CdMgSSe (space group P3m1), +1.5% biaxial strain in the (11-20) plane, other dimensions held / PBE / nearest-neighbor distance averaged over all atoms: 2.588 Å / d_min(Cd–first shell): 2.591 Å / distance from Cd to its farthest first-shell neighbor: 2.658 Å
tetragonal Sc₃Ga₂N₅ (space group I4/mmm), (100)-plane biaxial strain: +3%, cell clamped out of plane / PBEsol / nearest-neighbor distance averaged over all atoms: 2.139 Å / d_min(Ga–first shell): 2.030 Å / distance from Ga to its farthest first-shell neighbor: 2.252 Å
monoclinic Hf₃C₂N (space group C2/m), (010)-plane biaxial strain: +2.25%, cell clamped out of plane / r2SCAN / nearest-neighbor distance averaged over all atoms: 2.313 Å / d_min(Hf–first shell): 2.295 Å / distance from Hf to its farthest first-shell neighbor: 2.363 Å
MoCoSi (space group F-43m), on the lattice of HfCoSi / PBEsol / nearest-neighbor distance averaged over all atoms: 2.476 Å / average of the 4 shortest interatomic distances from the Mo site: 2.476 Å